DFT results

- Al$_5$Co$_4$Ir in Cmmm: DFT-PBEsol lattice constant a 4.049 Å, lattice constant b 20.17 Å, lattice constant c 2.878 Å
- CdTe$_4$Zn$_3$(010) surface in Cm, 10.9 Å slab: bond-order (force field) surface energy 0.7 J/m²
- MoS$_3$SeW in Pmn2$_1$: HSE06+D3 lattice constant a 3.172 Å, lattice constant b 5.488 Å, lattice constant c 12.70 Å, density 6.833 g/cm³, mean distance to the nearest neighbour 2.403 Å, mean spacing of the layers 6.352 Å
- ClTl(001) surface in Fm-3m, 9.5 Å slab: DFT-PBEsol theoretical smallest direct gap 2.533 eV [measured: bulk ClTl (Pm-3m): smallest direct gap = 3.42 eV]
- AlC$_2$MgV$_4$ in P-6m2: DFT-PBEsol bulk modulus 147 GPa
- Hf3Ti7Ga3Sb3 in P-62m: TM density of states within about 0.4 eV of the Fermi level 0.746 states/eV per atom
- PtCu6Zn in P-6m2, Ag substituting for Cu (site 1 of 2), 1 in 18: DFT-r2SCAN lattice constant a 5.194 Å, lattice constant c 4.255 Å, mean distance from the doped site to its 12 nearest neighbours 2.652 Å, change in volume per atom 2.102 %
- CdCu$_2$GeTe$_4$ in I-42m, Mg atom occupying a Cu lattice site, 1 out of 8: DFT-HSE06 theoretical gap between filled and empty levels 0.000 eV
- GaInTe$_3$(100) surface in C2, 6.4 Å slab: WC ionization potential 5.2 eV
- AlGaSe$_4$Te in I-4: DFT-HSE06 volume 27 Å³ per atom
- Mg3CdZn2O6 in Pmm2, Cu substituting for Zn (site 1 of 2), 1 in 8: MACE-MPA-0 (machine-learned potential) substitution energy 2.2 eV
- Fe2CoGe in F-43m, Li substituting for Ge, 1 in 8: PET-OMat-S (machine-learned potential) substitution energy 1.3 eV
- S$_2$Zr$_3$ in Fmmm: DFT-PBEsol volume 19 Å³ per atom
- Cd$_5$MgSTe$_5$ in P3m1, neutral antisite S on the Te sublattice (site 2 of 5), 36-atom host supercell: DFT-r2SCAN mean outward shift of the defect site's first shell of neighbours -0.228 Å, largest shift of a host atom 0.259 Å
- BeHg$_5$Te$_6$(010) surface in Cm, 6.7 Å slab: SCAN+rVV10 electron affinity 4.1 eV
- Hf$_2$Se$_2$Te$_4$Zr in P3m1, Sb atom occupying a Se lattice site (next to 3 Zr), 1 out of 8: rVV10 density of states within about 0.4 eV of the Fermi level 0.265 states/eV per atom
- Ni$_3$Ta, (0001) slab, approx. thickness 13 Å, Cu instead of the outermost Ni: HSE12 density of states within about 0.2 eV of the Fermi level 0.488 states/eV per atom
- CuLa$_3$Se$_7$Si in P6$_3$: rSCAN (remark: doubtful: it includes the strain energy of another functional's geometry) energy of formation -1.7 eV per atom
- HfSe$_6$TiV in Cm: r2SCAN+D3(BJ) net moment 0.1 μB per atom
- high-pressure clinoenstatite (MgO$_3$Si), H atom occupying an O lattice site (4-fold site), 1 out of 24: DFT-PBEsol substitution energy 7.2 eV
- BiInO$_4$ in P2/c: r2SCAN50 (remark: doubtful) theoretical widest gap near the Fermi level 4.087 eV
- Ca$_2$Pd$_3$(100) surface in P4/mbm, 14.0 Å slab: DFT-r2SCAN surface energy 0.9 J/m²
- Cu$_5$Mg$_4$Zn in P4/mmm: vdW-DF2 density of states within about 0.2 eV of the Fermi level 0.268 states/eV per atom
- CoPdCuSn in P3m1, (11-20) surface, 5.8 Å film: DFT-HSE06 net moment 0.5 μB per atom
- LaCuO3 in R-3c, Mo substituting for Cu, 1 in 8: BEEF-vdW density of states within about 0.4 eV of the Fermi level 0.267 states/eV per atom
- Al$_4$FeRuTi$_2$ in P-4m2: DFT-HSE06 density 5.490 g/cm³, mean distance to the nearest neighbour 2.590 Å, mean distance from Ru to its 8 nearest neighbours 2.629 Å, mean distance from Fe to its 8 nearest neighbours 2.585 Å
- AgSn in I4/m: N12 (remark: doubtful: it includes the strain energy of another functional's geometry) energy of formation 0.0 eV per atom
- BaPtZn$_3$(100) surface in I4mm, 4.4 Å slab: HSEsol+SOC (remark: doubtful: the cells may differ in a second way, such as a distortion that only some of them made, so their differences needn't come from the stated change) density of states within about 0.2 eV of the Fermi level 0.452 states/eV per atom
- 4Ha-NbSe$_2$, Zn atom occupying a Nb lattice site (site 1 of 3), dopant: Zn, 6.25%: rVV10 (remark: doubtful: the cells may differ in a second way, such as a distortion that only some of them made, so their differences needn't come from the stated change) density of states within about 0.4 eV of the Fermi level 0.714 states/eV per atom
- CsF$_6$KSe in P312, neutral Cs interstitial, 27-atom host supercell: AM05 net spin moment of the cell 1 μB, largest spin moment on one atom 0.181 μB
- Se$_4$SnY$_5$(100) surface in I4/m, 18.3 Å slab: DFT (LDA) (remark: doubtful: it includes the strain energy of another functional's geometry) surface energy 0.9 J/m²
- tetragonal NbO$_3$Sr, neutral missing Sr atom, 40-atom host supercell, chemical potentials taken from the elemental phases: DFT-HSE06 (remark: doubtful: it includes the strain energy of another functional's geometry) defect formation energy 1.5 eV